Simulation summary

Si–O bond cleavage in the silicon oxynitride cluster model Si(NH₂)₂(OH)-OSiH₃ by F⁻ in aqueous solution, with 3 extra explicit water molecules and 1 M etchant, via an associative route by ωB97M-V/SMD//B3LYP-D4 (remark: this method missed its lab check) → ΔG‡ at 25 °C (maximum rise in G from the reactants or any prior minimum) 67.7 kJ mol⁻¹, log10 of the per-bond transition state theory rate in s⁻¹ at 25 °C in 1 M etchant 0.9, log k2 (Eyring, per bond, k2 in M⁻¹ s⁻¹, 25 °C, infinite dilution) 0.9
oxidative attack of aqueous peroxyacetic acid on the Si–Ge bond of the Si(OSiH₃)(GeH₃)₂-GeH₃ cluster used to model SiGe below its native oxide, +3 explicit H2O, 1 M etchant, 1-step oxidation by r2SCAN-D4/SMD//B3LYP-D4 (remark: this method missed its lab check; ωB97M-V's barriers for Ge and SiGe are far above those from measured etch rates) → ΔG‡ at 25 °C (maximum rise in G from the reactants or any prior minimum) 59.5 kJ mol⁻¹, log10 of the per-bond transition state theory rate in s⁻¹ at 25 °C in 1 M etchant 2.4
aqueous Si(SiH₃)₃–F + H2O reaction (Si–F cleavage, cluster model of Si following a halogen etch), extra explicit H2O: 3, medium: pure water, mechanism: associative by PBE0-D3(BJ)/SMD//B3LYP-D4 (remark: this method missed its lab check) → ΔG‡ at 25 °C (maximum rise in G from the reactants or any prior minimum) 73.5 kJ mol⁻¹, log10 k (Eyring, per bond, k in s⁻¹, 25 °C, pure water) -0.1
Hf–O bond cleavage by HCl in the hafnium silicate cluster model HfF₃-OSi(OH)₃ in aqueous solution, 3 extra explicit H2O, [preassociated etchant] = 1 M, via initial coordination of the entering group to the metal by LC-ωPBE-D3(BJ)/SMD//B3LYP-D4 (remark: this method missed its lab check; the metal has fewer neighbors than in many solids, so may react far more easily than its film; the metal may hold too few waters; ωB97M-V's barriers on metals are below measured ones; forms with a further bridge, which can be much lower, were left out) → ΔG‡ at 25 °C (maximum rise in G from the reactants or any prior minimum) 29.1 kJ mol⁻¹, log10 of the pseudo-first-order Eyring rate constant per bond in s⁻¹ at 25 °C and 1 mol/L preassociated etchant 7.7